Simulation summary

At the r2SCAN+rVV10 level, the ligand transfer O* + Hacnac → O-H* + acnac* (acnac = 4-iminopent-2-en-2-olate), which hands acnac to a top Si atom (originally bonded to 4 O) on a-SiO2 with free OH at 1.4 per nm² (1.45 nm² cell) (remark: not checked against measurements; another Si also takes a fifth neighbour, which the equation doesn't show; one patch of a glass that a learned potential made; the site is in a strained three-membered ring; the surface is metastable, as it has a lower form) shows an adsorption energy before reaction (negative if bound) of -2.31 eV and a reaction energy (from the separated reactants to the product) of -1.16 eV.